Computed values

Calculations on CH3CHCH2* on Rh(111) with RPBE//rev-vdW-DF2 (remark: the same calculation in rev-vdW-DF2 missed its lab check) yield an adsorption energy ΔE_ads (exothermic negative) of -0.29 eV and a formation energy relative to CH4(g) and H2(g) of 2.75 eV.